Calculated properties

## polar orthorhombic HfO2 (#29), O–Ti complex (O_i–Ti_Hf), charge -1, spin 1/2, about C1 symmetry, nucleus: Hf with 8 O at 2.08 to 2.46 Å, 2.09 Å from the atom with the most spin
HSE06 results
remark: this charge is never the stable one; the electron may be partly the host's own; the isotropic part lacks core polarization
isotropic hyperfine coupling constant of ¹⁷⁷Hf: -23.9 MHz
¹⁷⁷Hf dipolar HFC A_dip (A∥ = A_iso + 2A_dip): 0.84 MHz